Calculated properties

formula	symmetry	theory	remark	magnetization M [μB per atom]
Ba2 Bi2 O2 Te3	C2/m	r2SCAN+rVV10	-	0.00
Ga2Zr5N3	R-3m	r²SCAN	-	0.00
As1 I3 S24	R3m	r2SCAN+rVV10	-	0.00
Ag2 P1 S3	P212121	HSE06	-	0.00
B2 Li4 O5	Pca21	r2SCAN+rVV10	-	0.00
NdNiGe2	Cmcm	r²SCAN	4f moments left out	0.00
Li6MoN4	P42/nmc	r2SCAN+rVV10	-	0.00
Fe1 Ge1 Li1 O4	Imma	r2SCAN+U	-	0.00
Eu3 Ga5	Cmcm	r²SCAN	-	0.00
Ba1 Fe2 O14 P4	P-1	r2SCAN+U	-	0.00
K1 Na1 Se3	Cmc21	r²SCAN	-	0.00
Al1 Mn2 N1	P63/mmc	r²SCAN	-	0.00
SrPd2Pb2	C2/m	r²SCAN	-	0.00
Hf3 Pt4 Sb4	P-43m	r²SCAN	-	0.00
Si1 Tc2	P21/m	r²SCAN	-	0.00
Mn2 Pd7 Sn3	I4/mmm	r²SCAN	-	0.76